Simulation summary

Compound; Space group; Case; Functional; Remark; Result
Si9Ge3N16; P1; -0.5% biaxial strain in the (100) plane; GFN1-xTB (tight binding); -; "energy relative to the unstrained cell 0.567 meV/atom; mean in-plane stress, positive in tension -1.558 GPa"
alpha-tellurium(IV) oxide; -; +1.6% biaxial strain in the (001) plane, other dimensions held; GGA-PBE; -; "energy relative to the unstrained cell 1.106 meV/atom; mean in-plane stress, positive in tension 0.976 GPa"
berlinite AlPO4; P3121; +2.4% shear strain between [1-100] and [11-20]; PET-OMAD-S (machine-learned potential); -; "energy relative to the unstrained cell 0.583 meV/atom; shear stress 0.615 GPa"
thortveitite-type indium digermanate; -; +1.6% uniaxial strain along [100]; PET-OMat-S (machine-learned potential); -; "energy relative to the unstrained cell 1.327 meV/atom; uniaxial stress, positive in tension 1.976 GPa"
CaCu5; P6/mmm; +1.5% biaxial strain in the (0001) plane, other dimensions held; GGA-PBEsol; doubtful; energy relative to the unstrained cell 3.629 meV/atom
orthorhombic calcium dichloride; Pnnm; +2% biaxial strain in the (100) plane, other dimensions held; MACE-MPA-0 (machine-learned potential); doubtful; "energy relative to the unstrained cell 4.385 meV/atom; mean in-plane stress, positive in tension 1.170 GPa"
NaSb3O9; P6/mmm; -1% biaxial strain in the (0001) plane; PET-OMat-S (machine-learned potential); -; "energy relative to the unstrained cell 3.432 meV/atom; mean in-plane stress, positive in tension -3.781 GPa"
Cd5Zn5S2Te8; Cm; +2% biaxial strain in the (100) plane, other dimensions held; GGA-PBEsol; -; "energy relative to the unstrained cell 7.554 meV/atom; mean in-plane stress, positive in tension 1.995 GPa"
Ni2GeSi; Pmc21; +3% biaxial strain in the (001) plane; GGA-PBE; doubtful: it includes the strain energy of another functional's geometry; energy relative to the unstrained cell 0.347 meV/atom
CoAuC2Se2; Pc; -1.5% biaxial strain in the (001) plane, other dimensions held; PET-OMat-S (machine-learned potential); -; "energy relative to the unstrained cell 5.783 meV/atom; mean in-plane stress, positive in tension -4.849 GPa"
BaZrAl8; C2/m; +2.4% uniaxial strain along [010]; GGA-PBEsol; doubtful; energy relative to the unstrained cell 2.547 meV/atom
ZB indium monophosphide; -; +2% biaxial strain in the (001) plane; Vashishta (force field); -; "energy relative to the unstrained cell 5.756 meV/atom; mean in-plane stress, positive in tension 1.790 GPa"